Calculated properties

- CrReO4 (C2/m): r²SCAN+U bulk modulus 247 GPa
- TaPd2Ag (P4/mmm): r²SCAN states at the Fermi level per eV per atom of its element (Ta 5d) 1.04, states at the Fermi level per eV per atom of its element (Pd 4d) 0.24, states at the Fermi level per eV per atom of its element (Ag 4d) 0.064
- ScIn2Al (P4/mmm): r²SCAN absorption of a small sphere in water (400 to 700 nm) 12 μm²/μm³, absorption of a small sphere in water (700 to 1350 nm) 3.7 μm²/μm³
- TiFeCuSn (F-43m): r²SCAN formation energy -0.12 eV per atom